We ran PET-MAD-S 1.6 (machine-learned potential) on the neutral Te vacancy (V_Te) (site 2 of 4) in rhombohedral GST-427 (52-atom cell, chemical potentials of the pure elements) (remark: doubtful: it includes the strain energy of another functional's geometry) and found that its formation enthalpy is 1.41 eV.
We ran r2SCAN on K at the Na position (K_Na) in hexagonal Au3 Li1 Na2 (space group P6_3/mmc, no. 194) (1 in every 12 substituted) and found that its electronic density of states near the Fermi level (within about 0.4 eV) is 0.242 states/eV per atom.